DFT results

AuCaCu (Imm2) by r2SCAN meta-GGA → formation energy -0.51 eV/atom
AlCa3Cd2 (P4/mmm), at the lattice parameters of Ca3Mg2Al by optB88-vdW → density of states N(E) averaged over approximately E_F ± 0.2 eV 0.620 states/eV per atom
MgRb2Sb2Sr (P-4m2) by r2SCAN meta-GGA → cell volume per atom 39.9 Å³/atom
AlNaS2 (I-42d) by PET-OMAD-S (machine-learned potential) → G_Hill 13.91 GPa, aggregate Young's modulus Y (VRH) 36.72 GPa, elastic stiffness coefficient c11 77.91 GPa, elastic stiffness coefficient c12 27.50 GPa, elastic stiffness coefficient c13 29.54 GPa, elastic stiffness coefficient c33 28.48 GPa
Hf3N4Ru (Cmmm) by MACE-MPA-0 (machine-learned potential) (remark: without LO-TO splitting) → highest phonon wavenumber at q = 0 (without LO–TO splitting) 443 cm⁻¹
gallium orthophosphate (I-4), under uniaxial strain of +0.5% in the [110] direction by MACE-MPA-0 (machine-learned potential) → strain energy per atom 0.045 meV/atom, uniaxial stress (+ tensile, − compressive) 0.178 GPa
OSc2 (P63mc), at the lattice parameters of Sc2N by r2SCAN meta-GGA → ρ_0λ along c 15.83 10⁻¹⁶ Ω m²
AlC2SbZr4 (P-6m2) by HSE06 hybrid DFT → cell volume per atom 17.5 Å³/atom
MnNi5 (Cmmm) by DFT (PBEsol) (remark: without LO-TO splitting) → highest phonon wavenumber at q = 0 (without LO–TO splitting) 292 cm⁻¹
CaCdMgSi2 (I-4m2) by HSE06 hybrid DFT → formation energy -0.25 eV/atom
Mg2Bi2O7 (C2/m) by HSEsol → θ_D from elastic constants 281.3 K
Rh3Ru (I4/mmm) by DFT-LDA → theoretical band gap E_g 0.00 eV
Zn2OSe (I-42d) by DFT (PBEsol) → cell volume per atom 16.2 Å³/atom
AsIn3Se4Zn (P1) by r2SCAN meta-GGA → cell volume per atom 28.0 Å³/atom
Ru2Ti (Fd-3m) by HISS+SOC → Poisson's ratio from the Hill-averaged bulk and shear moduli 0.436, longitudinal sound velocity v_l (polycrystalline) 5.741 km/s, S-wave velocity of the polycrystalline material 1.927 km/s, θ_D from elastic constants 266.3 K
Sc4In3N7 (R3m) by DFT-LDA → theoretical min. direct gap 1.256 eV